DFT results

rev-vdW-DF2 gives CH2NH2* on Ru(10-11) a q_ads (Bader) of -0.15 e, a ΔWF on adsorption, 0.93 nm² per adsorbate of -1.02 eV and a highest harmonic vibrational frequency of the adsorbate of 3414 cm^-1.